- Si-H oxidation in SiH(GeH<sub>3</sub>)(OH)-H (SiGe model cluster) by CH3COOOH(aq), 3 further explicit waters, etchant at 1 mol/L, multistep oxidation: ωB97M-V/C-PCM//B3LYP-D4 (remark: this method missed its lab check) Gibbs energy change ΔG for forming the prereaction complex from the separated reactants at 25 °C 24.8 kJ/mol, Gibbs free energy at 25 °C of adduct intermediate Int1 referenced to the infinitely separated reactants 78.1 kJ/mol, Gibbs energy ΔG of the 2nd intermediate (addition complex) relative to the infinitely separated reactants at 25 °C 33.8 kJ/mol, Gibbs energy of the third transition state relative to the separated reactants (H-O forms, Si-H breaks, O-O breaks and 3 H transfers, 25 °C) 108.9 kJ/mol, G(product complex) − G(separated reactants) at 25 °C -420.9 kJ/mol
- Pd(111) surface carrying 1.3 adsorbed fluorine atoms per nm², with no termination before adsorption, 0.79 nm² cell: rev-vdW-DF2//r2SCAN+rVV10 (remark: its electronic state is in doubt; r2SCAN+rVV10 missed its lab check on level shifts; r2SCAN+rVV10's magnetism here may be an artefact) work function (WF) 5.79 eV, ΔWF vs. unmodified surface 0.29 eV
- 2×1-reconstructed (100) face of germanium with one hydrogen atom chemisorbed on every dimer atom, band of the umbrella of CH3 bonded to N (one mode per cell) at the reacting site after the step Ge-H* + Hf(NEtMe)4 → Ge-NEtMe* + HfH(NEtMe)3, 1.3 nm² cell: DFT-PBEsol (remark: the product may have lower forms) harmonic frequency 1371 cm^-1
- α-quartz SiO2(10-10) with 7.6 vicinal silanols per nm², band of the umbrella of CH3 bonded to Si (3 modes per cell) at the reacting site after the step O-H* + SiMe3(NMe2) → O-SiMe3* + HNMe2, 1.3 nm² cell: rev-vdW-DF2 (remark: not checked against measurements; the product may have lower forms) IR intensity per cell from the dynamic dipole normal to the surface 16 km/mol
- surface step Al(CH<sub>3</sub>)<sub>2</sub>* + NiCl<sub>2</sub>* → Al(CH<sub>3</sub>)<sub>2</sub>Cl* + NiCl* on the aluminum-terminated (10-11) face of Ni<sub>2</sub>Al<sub>3</sub>: optB88-vdW//rev-vdW-DF2 (remark: this method puts whole depositions too far uphill) surface reaction energy ΔE, each adsorbate in its own cell -0.24 eV
- Mo (#229), ordered alloy with iridium at a site fraction x = 1/16 on the molybdenum sublattice, neutral Mo15Ir cell of symmetry Pm-3m, in tension along [100], other stresses relaxed: DFT-r2SCAN stored elastic energy at 1% elongation 1.7 meV atom⁻¹, stored elastic energy at 2.5% elongation 10.4 meV atom⁻¹, stored elastic energy at 5% elongation 39.5 meV atom⁻¹, stored elastic energy at 7.5% elongation 83.0 meV atom⁻¹, stored elastic energy at 10% elongation 136.1 meV atom⁻¹, stored elastic energy at 11.2% elongation 164.6 meV atom⁻¹
- hafnium zirconium oxide HfZrO<sub>4</sub> (#7), Y<sub>Zr</sub>–H<sub>i</sub> complex, net spin 1 μB at charge -1 and 0 μB at charge -2, in a metastable form at charge -2: DFT-HSE06 (remark: one charge is never the lowest (negative U); such energies were too low in their lab check) vertical photoionization energy for electron emission from charge state -2 4.85 eV
- SiH<sub>3</sub>SiH<sub>2</sub>SiH<sub>2</sub>/CoSi(100) adsorption system (Co/Si-terminated, precovered with 13.7 Si atoms nm⁻²), 1.17 nm² cell: r2SCAN+rVV10//rev-vdW-DF2 (remark: the same calculation in rev-vdW-DF2 missed its lab check on clean surfaces; the slab's lower magnetic state isn't used) ΔE<sub>form</sub> (ref. SiH<sub>4</sub>(g) and H<sub>2</sub>(g)) -0.94 eV